Calculated properties

At the r2SCAN+rVV10 level, the etch step (*O)SiF3 + HF(g) + NH3(g) → *OH + NH3(g) + SiF4(g) (HF breaking the last Si-O back bond, with NH3 as the proton's relay; once the site has reacted with 2 HF) on α-cristobalite SiO₂(101) with 4.9 NH₂ per nm² (computational cell spanning 1.63 nm² in the surface plane) (remark: the surface is metastable, as it has a lower form) shows a length of the new O-H bond in the product of 0.96 Å.